DFT results

Within HSE06, diffusion of the O vacancy along the (-101) twin boundary in monoclinic HfO2 (charge 0) (remark: the same calculation in r2SCAN missed its lab check; not relaxed in its magnetic state) is found to have a point-defect segregation energy from bulk HfO2 (negative if exothermic) of -0.16 eV.